Simulation summary

According to r2SCAN+rVV10 shifted to the HSE06 gap, the potassium thallium bromide KTl$_2$Br$_4$ [P2/m, no. 10] has a n(0) of 2.15, an ε$_∞$ of 4.62, a refractive index n (λ = 589 nm) of 2.20, an optical birefringence (λ → ∞) of 0.151, a 589 nm birefringence of 0.185 and an E$_{onset}$ (direct absorption, α = 1/μm) of 0.84 eV. According to r2SCAN shifted to the HSE06 gap, KNd(SO$_4$)$_2$ [P2$_1$/c, no. 14] has a n(0) of 1.65, an ε$_∞$ of 2.71, a refractive index n (λ = 589 nm) of 1.66, an optical birefringence (λ → ∞) of 0.045, a 589 nm birefringence of 0.048 and a ν$_d$ of 72.